Computed values

tetragonal MgSc₄Ag₅ [P4/mmm]; PET-OMat-S (machine-learned potential); formation energy -0.3 eV atom⁻¹
monoclinic In₂Au₂Sn [P2₁/m]; PET-OMAD-S (machine-learned potential); formation energy -0.2 eV atom⁻¹
orthorhombic Mg₈Ag₂In [Imm2]; r²SCAN; formation energy -0.1 eV atom⁻¹
rhombohedral KIrF₆ [R3̄m]; GGA-PBEsol; formation energy -1.9 eV atom⁻¹
cubic Cs₂InCrCl₆ [Fm3̄m]; DFT-LDA (remark: not the ground state; doubtful: it includes the strain energy of another functional's geometry); formation energy -1.7 eV atom⁻¹
orthorhombic CaAg₄P₂ [Cmmm]; r2SCAN+D3(BJ); formation energy -0.4 eV atom⁻¹
Ti5C2N3 [Immm]; r²SCAN; formation energy -1.6 eV atom⁻¹
orthorhombic Ta₄V₂MnCo₅ [Amm2]; SevenNet-0 (machine-learned potential); formation energy -0.3 eV atom⁻¹
γ2-Mn₅Al₈ [R3m]; HSE (remark: doubtful: it includes the strain energy of another functional's geometry); formation energy 0.0 eV atom⁻¹; vs measured: formation enthalpy -40.8 kcal/mol, or -0.136 eV/atom (298 K)
PdPt3Te8 [R-3]; MACE-MPA-0 (machine-learned potential); formation energy -0.3 eV atom⁻¹
orthorhombic BeHg₃TeS₃ [Amm2]; PET-OMat-S (machine-learned potential); formation energy -0.3 eV atom⁻¹
NbW2S3TeSe2 [Cm]; vdW-DF (remark: doubtful: it includes the strain energy of another functional's geometry); formation energy -0.7 eV atom⁻¹